Computed values

According to r²SCAN (VASP), the Cu interstitial at SF(4,1) on (0001) in SiC (silicon carbide) (P6₃mc, hexagonal) (4H polytype, Zhdanov notation read towards the Si face, charge state +1) has a net Bader charge of Cu on the most stable site near the fault center of 0.3 e and a minimum Cu–C separation, lowest-energy site near the fault center of 1.962 angstrom.
At the PBEsol on rescaled r²SCAN geometries level, one boron atom introduced into the amorphous WSi₂ structure (one supercell, rate-limiting saddle of the lowest-barrier percolating path, Si at 1.96 Å and W at 2.08, 2.13 and 2.18 Å nearby, without ZPE) (remark: not checked against measurements; for H in metallic glasses such barriers are mostly above the measured ones; a learned potential made the glass) shows an activation energy of permeation per atom, relative to α-rhombohedral B of 2.08 eV.
According to binary-encounter-Bethe (BEB) theory on G0W0 levels//ωB97X-D3(BJ), gaseous Hf(SH) (name: (sulfanyl)hafnium) (remark: not checked against measurements) has a total electron-impact ionization cross section at 8 eV of 0.694 Å², a total electron-impact ionization cross section at 10 eV of 1.96 Å², a total electron-impact ionization cross section at 12 eV of 3.44 Å², a total electron-impact ionization cross section at 15 eV of 5.50 Å², a total electron-impact ionization cross section at 20 eV of 7.99 Å² and a total electron-impact ionization cross section at 30 eV of 10.5 Å².
At the r²SCAN on HSE06 geometries level, S on O's site next to interstitial O in alpha-quartz SiO2 (P3221) (charge +1, spin 1/2, about C1 symmetry, nucleus: S with 1 O at 1.57 Å and 1 Si at 2.17 Å, part of the defect and with the most spin) (remark: the isotropic part lacks core polarization) shows an isotropic hyperfine parameter a for ³³S of 51.8 MHz and a ³³S axial hyperfine coupling constant b (where A∥ = a + 2b) of 73.8 MHz.
According to r²SCAN+rVV10, sphalerite-type GaN with Dy occupying 4.17% of the cation sublattice (zero stress, one Ga₄₆Dy₂N₄₈ special quasirandom structure (SQS)) has an effective number of nearest neighbors of Ga of 4.0, a mean interatomic distance from Ga to its bonded neighbors of 1.948 angstrom, an effective number of nearest neighbors of Dy of 4.0, a mean interatomic distance from Dy to its bonded neighbors of 2.191 angstrom, an effective number of nearest neighbors of N of 3.9 and a mean interatomic distance from N to its bonded neighbors of 1.952 angstrom.
At the r²SCAN+rVV10//rev-vdW-DF2 level, the reaction CH3CH2OH* → CH3CHOH* + H* on Ir(111) precovered with 1.9 (EtCp) per nm² (1.61 nm² cell) (remark: the same calculation in rev-vdW-DF2 missed its lab check on clean surfaces' barriers; any barrier to entering the layer is left out) shows a transition-state energy relative to the gas-phase reactant of -0.12 eV.
At the DD-PBE0 on HSE06 geometries level, a calcium–tin defect pair (Ca_Ga–Sn_Ga) in beta-gallium oxide (C2/m, monoclinic) (charge +1, spin 1/2, on the Ga site with 6 O at a mean 2.00 Å and the Ga site with 6 O at a mean 2.00 Å, about C1 symmetry, nucleus: Sn with 6 O at 2.02 to 2.10 Å, part of the defect, 5.03 Å from the atom with the most spin) shows a local spin population from Voronoi analysis of 0.000 electrons.
At the PBEsol level, the band of the rock of NH2 bonded to Al and Hf (mixed with the antisymmetric Al-N stretch of NH bonded to three Al; one mode per cell) at the reacting site after the step N-H* + N-Hf(NH2)3* → (N)2Hf(NH2)2* + NH3 (earlier: HfCl4 binds at N-H and loses Cl as HCl, then NH3 replaces the grafted group's Cl with NH2, releasing HCl (three times)) on AlN(101̄0) slab with a single H adsorbed on every top-layer N and a single NH₂ on every top-layer Al (0.9 nm² supercell) (remark: the product may have lower forms) shows a harmonic vibrational wavenumber ν̃ of 658 cm⁻¹.
According to PBE0-D3(BJ)//ωB97X-D3(BJ), the gas-phase abstraction Co(N,N,N',N'-tetramethylethylenediamine)Cl₂ + O → Co(CH₃N(CH₂)CH₂CH₂N(CH₃)CH₃)Cl₂ + OH (tmeda: tetramethylethylenediamine) (remark: the same calculation in ωB97M-V missed its lab check on transition metals' reaction enthalpies; spin-contaminated) has a 298 K reaction enthalpy of -75.0 kJ mol⁻¹.
According to rev-vdW-DF2, the reaction AlH(CH3)2* → AlH(CH3)* + CH3* on Al-terminated γ-TiAl(110) precovered with 8.8 Cl per nm² (1.37 nm² surface supercell) (remark: this method missed its lab check on clean surfaces' barriers; the layer has a lower arrangement that the search missed; the surface itself rearranges; counts from the reactant's rearranged layer; the top may be too high, as its layer is in a higher form than the reactant's; the search may have missed a lower arrangement of the layer; may include a further rebuilding of the surface; the layer is metastable) has a transition-state energy relative to the gas-phase reactant of -0.92 eV.
According to PBEsol, the aluminum vacancy on the Al/Ru-terminated (110) face of Ru₂Al₃ in the Os₂Al₃ structure (surface reconstruction not considered) (remark: not checked against measurements; its lowest form is Ru vacancy plus Ru on Al's site; this ideal face wouldn't be stable in equilibrium; uses lower magnetic states in which it wasn't relaxed) has an effective formation energy, measured from the perfectly stoichiometric bulk crystal at 300 °C of 1.60 eV.
According to one-shot HSE06 on r²SCAN+rVV10 orbitals and geometries, a freestanding (111)-oriented monoclinic Hf₀.₅Zr₀.₅O₂ (P21/c) thin film with a thickness of 6 cation layers (Hf and Zr in alternate planes, bare, doped with 1 Si for Hf per 49 Å² cell, dopants in the outermost cation layer) (remark: not checked against measurements; includes a lasting rearrangement of the host) has a Si incorporation energy with uptake of α-cristobalite SiO2 and release of monoclinic HfO₂ of 0.433 eV per Si.
According to r²SCAN+rVV10//rev-vdW-DF2, the reaction SiClN(CH3)2* → SiN(CH3)2* + Cl* on Si-terminated HfSi(210) (axes b < c < a) (remark: the same calculation in rev-vdW-DF2 missed its lab check) has an activation energy from the adsorbed reactant of 0.20 eV.
At the rev-vdW-DF2 level, a bilayer of GaSe-type Ga2SeTe (Se-Ga-Ga-Te from the bottom) on ZrSe2 in AbC AccA stacking (registry given bottom first, anions in caps, strained to a shared lattice constant a) (remark: not checked against measurements; rough, as the gap is nearly or fully closed) shows an absolute VBM position (referenced to the vacuum above) of -4.957 eV and an E_CBM − E_vac (top side) of -4.891 eV.
At the r²SCAN level, MgZnO₂(Pmc21):In_Mg 12.5%, 2.6×10²¹ cm⁻³ (neutral dopants arranged periodically in an ordered alloy, cell fixed to the undoped r2SCAN cell) (remark: not checked against measurements) shows a ⟨Δa/a⟩ expected on full cell relaxation of 0.957 %, a linear strain along a after variable-cell relaxation of 0.872 %, a strain along the b axis on full cell relaxation of 0.759 %, a fractional change in the c lattice constant if the supercell were relaxed of 1.241 %, a lattice strain Δa/a0 normalised by the number of dopant atoms per unit volume of 3.62 Å^3 and a computed strain-only band gap change ΔEg on doping of -0.095 eV.
At the HSE06 on r²SCAN geometries level, interstitially incorporated Co in amorphous Nb₂O₅ (EF halfway between the valence and conduction band edges) (remark: not checked against measurements; a learned potential made the glass) shows a minimum-energy charge state q of 2 e.
According to r²SCAN, a chromium interstitial in W₂C (ditungsten carbide) (P3̄1m, trigonal) has a q_Bader(Cr) of 0.57 e, a μ(Cr) of 0 μB, a relaxation volume of 11.1 Å^3, a minimum Cr-C distance of 2.13 angstrom and a minimum Cr-W distance of 2.27 angstrom.
At the HSE06 level, a regular Si atom (as a self-trapping site) near the interface of HfO2/SiO2 on Si(110) (2.4 Å into the amorphous SiO2 from interface 1, the upper (110) face of Si against SiO2, at a site bonded to 4 O, Fermi level at the VBM of Si) (remark: one site in one model; not checked against measurements) shows a formation energy relative to the as-built neutral site at charge 0 of 0.00 eV.
According to rev-vdW-DF2, substitutional NO at the Se site in a freestanding InSe monolayer (remark: such values missed their lab check) has a (+/2+) charge transition level above the VBM of -0.88 eV, a (+/2+) charge transition level below the CBM of 2.34 eV, an ε(+2/+1) vs. vacuum of -7.04 eV, a (0/+) charge transition level above the VBM of 0.42 eV, a (0/+) charge transition level below the CBM of 1.04 eV and an ε(+1/0) vs. vacuum of -5.74 eV.
According to r²SCAN ΔSCF on r²SCAN+rVV10 geometries, an F atom (bonded to Mo, and to Al of the surface; one of 3 alike) of intact adsorbed MoF6 on adsorbate-free Al (111) facet (surface coverage 0.91 nm⁻²) (remark: not checked against measurements; at best metastable, as a reacted form is lower) has a ΔBE(F 1s) vs. F bonded to Mo in MoF₆(g) (adsorbate-free surface work function Φ added) of -3.77 eV, a F 1s BE shift, initial-state part (adsorbate-free surface WF added, reference: F bonded to Mo in gas-phase MoF₆) of -1.75 eV and a F 1s BE shift due to final-state effects, referenced to F bound to Mo in MoF₆ vapor (WF of the adsorbate-free surface added to the BE) of -2.02 eV.
According to LC-ωPBE-D3(BJ)/SMD//B3LYP-D4, the aqueous oxidation of the Si-Sb bond of SiH2(OH)-SbH2 (a cluster model of antimony-doped silicon) by H2O2 with NH3 (3 further explicit waters, etchant at 1 mol/L, its parts already together, multistep oxidation) (remark: this method missed its lab check; in ωB97M-V/SMD it lies below a neighboring minimum, so is no barrier from that side) has a ΔG_TS2 relative to the free reactants (Si-Sb breaking, T = 25 °C) of 34.4 kJ mol⁻¹.
According to DD-RSH-CAM, a sodium substitutional on gallium in GaAl₃P₄ (P4̄3m, cubic) (ordered alloy) has a (−/0) charge transition level above the VBM of 0.74 eV, a (−/0) charge transition level below the CBM of 1.72 eV, a (2−/−) charge transition level above the VBM of 1.09 eV and a (2−/−) charge transition level below the CBM of 1.37 eV.
According to rev-vdW-DF2, solid Mg(thf)(C5H5)2 (molecular crystal, space group C2/c, Z = 2 in the primitive cell) has a ρ_calc of 1.282 g cm⁻³, a length of the crystallographic unique axis of 9.633 angstrom and a lowest zone-center optical phonon frequency of 39 cm⁻¹.
At the HSE06 level, an iron interstitial in hexagonal germanium dioxide (lowest-energy structure on the migration pathway) (remark: not checked against measurements) shows a relaxation volume for q = +3, EF at the VBM of -11.4 Å^3 and a relaxation volume in charge state +3 with the Fermi level at the conduction band minimum of 15.5 Å^3.